Simulation summary

4H-SiC (P63mc), C on Si's site next to a vacancy of Si, on the hexagonal site of Si and the quasi-cubic site of Si, net spin 2 μB at charge 0 and 3 μB at charge -1, in a metastable form at charge 0 / HISS (remark: may be a broken-symmetry spin state; the spin is unsure; such values missed their lab check) / vertical photoluminescence energy for electron capture at charge 0 1.63 eV / vertical absorption energy for exciting an electron from the defect at charge -1 to the conduction band 2.16 eV / vertical emission energy for recombination of a valence band hole with the defect in charge state -1 1.52 eV / optical ionization energy (vertical) for hole detrapping from charge 0 2.05 eV